pristine W(110), C atom (in C10H9ClHf; bonded to H, 2 C and Hf; one of 7 alike) of reacted HfCp2Cl2 (split into C10H9ClHf (on W), H (on W) and Cl (on W)), surface coverage 0.88 nm⁻²
functional: r2SCAN ΔSCF on r2SCAN+rVV10 geometries
remark: its lab check passed, but had no case like this; other products may be lower; a charge-transfer final state, so the main line may lie higher
C 1s core-level binding energy relative to E_F (calibrated against one experimental peak): 285.04 eV